First-principles data

* MgSc2O4 in R3m: SCAN+rVV10 heat of formation -3.66 eV per atom